Simulation summary

Compound, Space group, Case, Theory, Remark, Result
CuGeAs2, I-42d, (001) surface, RPBE, "on (001), nearest to As and Ge", RPBE activation energy for O2 dissociation from the gas phase 0.24 eV
Zn6Ag6Nd, "Immm, no. 71", (010) facet, RPBE, "on the NdAg2Zn2 side of (010), with the saddle 2.27 eV below the gas", RPBE activation energy for O2 dissociation from the gas phase 0.00 eV
Ga3Pd5, "Pbam, no. 55", (201) facet, RPBE, "on (201), with the saddle 0.54 eV below the gas", RPBE activation energy for O2 dissociation from the gas phase 0.00 eV
L10 MnPd, P4/mmm, (101) surface, RPBE, "on (101), nearest to Mn", RPBE activation energy for O2 dissociation from the gas phase 0.05 eV
Pd4Au3In, I4/mmm, (114) surface, RPBE, "on (114), next to In and Pd", RPBE activation energy for O2 dissociation from the gas phase 0.83 eV; O2 dissociation TS energy (RPBE) 0.83 eV
ε-SnCu3, "Pmmn, no. 59", (001) facet, RPBE, "on (001), nearest to Cu", RPBE activation energy for O2 dissociation from the gas phase 0.12 eV; RPBE energy barrier for O2 dissociation from the molecularly adsorbed state 0.03 eV; RPBE dissociative adsorption energy of O2 (adjacent fragments) -2.28 eV
Ca2Pt7GaP3, I-4m2, (116) surface, RPBE, "on (116), with the saddle 0.78 eV below the gas", RPBE activation energy for O2 dissociation from the gas phase 0.00 eV